At the transition-state theory on ωB97M-V//r2SCAN+rVV10 level, the reaction [C4H9O3P]H* + Hf(NMe2)4 → [C4H9O3P]Hf(NMe2)3* + HNMe2 (Hf(NMe2)4 = tetrakis(dimethylamido)hafnium) at a full inhibitor layer of butylphosphonic acid (bound by BuPO3H2 + OH* → PC4H10O3* + H2O; 0.7 per nm²) on methylated amorphous SiO2 (a model of SiOCH), with 2.8 Si-CH3 and 1.4 OH per nm² (1.45 nm² cell, gas at 10 Pa) (remark: not checked against measurements; one patch of a glass that a learned potential made; the slab may have a lower form; with estimated vibrations) shows an Arrhenius activation energy for desorption of the gaseous product at 250 °C of 0.79 eV and a lg(k_des/s⁻¹) for gaseous product desorption, T = 250 °C of 10.1.